Computed values

non-crystalline InGaZnO₄, O atom (bonded to 2 In and 1 Ga at 1.86 to 2.14 Å), sample 1, generated by quenching, no defect introduced by r2SCAN with semicore states (remark: such values missed their lab check; a learned potential made the glass; the sign means little, as η is near 1) -> NQCC C_Q for ¹⁷O 3.71 MHz